## anatase-type TiO2 with 4 substitutional V and 1 vacancy, all on the Ti sublattice, per 12-formula-unit cell, lowest arrangement found, stress-free, space group P1, the ideal anatase cell's axes a ≤ b, single domain at 0 K and fixed strain
r2SCAN+rVV10 with PBEsol's Born charges and ε∞ results
remark: this method missed its lab check; the cell is polar, so this may be a frozen ferroelectric's response
relative permittivity εr in the a direction from the D–E chord between ±1 MV/cm: 63.3
ΔPa at E = 1 MV/cm (stiffer polarity): 5.33 μC/cm²
a-axis stored energy density U at 1 MV/cm for the stiffer polarity: 2.54 J/cm³
a-axis polarisation induced by a field of 1 MV/cm in the more polarisable sense: 5.70 μC/cm²
ESD at 1 MV/cm along a (softer bias polarity): 2.73 J/cm³

## cubic BN (F-43m) with Ge on 3.12% of the N sites (2.7×10²¹ cm⁻³), periodic array of neutral dopants, at the undoped r2SCAN lattice, site symmetry 3m, no spin-orbit coupling
LAK on r2SCAN geometries results
remark: not checked against measurements; another form is close in energy, and other methods may prefer it
calculated centroid of the second-lowest minority-spin impurity band in the band gap, measured from the valence band maximum: 3.24 eV
calculated band bottom of the second-lowest minority spin impurity band in the band gap above the valence band maximum: 2.97 eV
calculated top edge of the second-lowest spin-minority impurity band in the band gap relative to the valence band maximum: 3.51 eV
filling of the second-lowest minority-spin impurity band in the gap: 0.0 %
Ge weight of the second-lowest minority-spin in-gap impurity band: 35 %
percentage of the second-lowest-energy minority-spin dopant-induced gap band residing on atoms next to germanium: 30 %

## sublimation Zn4(OCH2tBu)4(Et)4(s) → Zn4(OCH2tBu)4(Et)4(g), molecular crystal, space group P42/n, 2 formula units per primitive cell
rev-vdW-DF2 results
remark: this method missed its lab check on differences between like compounds
zero-point energy contribution to the sublimation enthalpy: -1.1 kJ/mol

## C in Fd-3m, B on C's site next to Mg on C's site, charge +1, C3v symmetry, local vibrational mode: the only one, 2-fold degenerate
HSE06 at r2SCAN's lattice results
vibrational frequency in the harmonic approximation: 1397 cm^-1